omeiite (OsAs2) | PET-OMAD-S+D3(BJ) (machine-learned potential) | shear modulus (Hill average): 118.5 GPa | Young's modulus (Hill average): 290.8 GPa
BaCaTi2O6 (P4mm) | PW91 | electron effective mass: 0.64 m_e
Al3P2As (P3m1), -1% uniaxial strain along [0001] | GFN1-xTB (tight binding) | energy relative to the unstrained cell: 0.770 meV/atom | uniaxial stress, positive in tension: -1.154 GPa
GaSc3O6 (R3), on the lattice of In3GaO6 | revTPSS | calculated smallest direct gap: 4.192 eV